Fr2Na3I5 (C2/m, No. 12) by PBEsol -> theoretical band-gap energy 3.3 eV
ScGaNb2O8 (P-1, No. 2) by LDA -> theoretical band-gap energy 3.1 eV
GaAlPAs (P3m1), (11-20) surface, 3.9 Å film by evGW0@r2SCAN -> theoretical band-gap energy 3.8 eV
HfZr2Co (Cmc2_1, No. 36) by HSE06 -> theoretical band-gap energy 0.0 eV
tin sesquiselenide (R-3c, No. 167), (0001)-oriented surface, 9.7 Å thick by HSE06 -> theoretical band-gap energy 0.0 eV
CsSnFBr2 (P21/m), (010) surface, 13.1 Å film by r2SCAN (remark: doubtful: the cells may differ in a second way, such as a distortion that only some of them made, so their differences needn't come from the stated change) -> theoretical band-gap energy 3.4 eV
Co4Ni5 (I4/mmm, No. 139), (100)-oriented surface, 3.7 Å thick by r2SCAN -> theoretical band-gap energy 0.0 eV
CdNiF4 (Cmmm, No. 65), (100)-oriented surface, 10.4 Å thick by r2SCAN -> theoretical band-gap energy 1.9 eV
Ca2LuSbO6 (R-3, No. 148), (11-20)-oriented surface, 11.4 Å thick by PBEsol+D3 -> theoretical band-gap energy 2.4 eV
MnFe3Co (Imm2, No. 44), (010)-oriented surface, 3.5 Å thick by HSE06 -> theoretical band-gap energy 0.0 eV
La4Pd2Sn5 (C2/m, No. 12), (110)-oriented surface, 8.6 Å thick by HSE06 -> theoretical band-gap energy 0.0 eV
zinc-blende boron nitride by DD-r2SCANH -> theoretical band-gap energy 6.6 eV [measured: band gap 6.4 eV (zincblende, 300 K)]